First-principles data

Formula  Symmetry  Theory  Refractive index n (λ → ∞)  High-frequency dielectric constant ε_∞  Real part of the complex refractive index at 589 nm  Long-wavelength birefringence  Birefringence at 589 nm  Abbe number
tetragonal Pu(IO3)4  P4_2/n, tetragonal  r²SCAN+rVV10 shifted to the HSE06 gap  2.05  4.19  2.10  0.081  0.092  28